Task: estimate the r2SCAN meta-GGA result for the (110) surface of Ta3Nb4 [I4/mmm] (9.3 Å film).
Answer: E_surf 2.34 J m⁻²